| compound | space group | functional | magnetization M [Bohr magnetons per atom] |
|---|---|---|---|
| EuNbO4 | I41/a | DFT-HSE06 | 1.00 |